With HSE12s, we obtain for the Pd2Au6Al (110) surface (space group C2/m, #12) (8.7 Å thin film) a computed E_gap of 0.0 eV.

Calculations on a neutral palladium-on-nickel antisite defect (site 3 of 3) in PdNi3Se6 (space group R3, #146) (30-atom supercell, elemental reference states) with MACE-MPA-0 (machine-learned potential) yield a formation enthalpy of 0.0 eV.

With HISS, we obtain for the Rh4Al (110) surface (space group I4/m, #87) (4.2 Å thin film) a DOS within ~0.2 eV of EF of 0.543 states/eV per atom.

Calculations on a slab model of the (100) surface of YScGa (thickness t ≈ 8 Å (ordered-cell indices), Al substitution at the outermost Ga sites) with r²SCAN yield a work function Φ of 4.2 eV.

Calculations on a slab model of the (100) surface of Pd4AgSn (thickness t ≈ 8 Å (ordered-cell indices), Au substitution at the outermost Pd sites) with HSE12 yield a work function Φ of 4.9 eV.

With r2SCAN+D3(BJ), we obtain for lithium-site sodium in LiO8 (space group P-1, #2) (substituted fraction x = 1/4) a substitutional energy of 0.3 eV.

With r2SCAN+SOC, we obtain for a neutral vacant titanium site in Ti2Te (space group I4/mmm, #139) (periodic cell with 27 atoms) a DOS within ~0.4 eV of EF of 0.811 states/eV per atom.

Calculations on the HgZn4SeTe4 (11-20) surface (space group R3m, #160) (8.6 Å thin film) with WC yield a VBM depth below vacuum of 5.3 eV.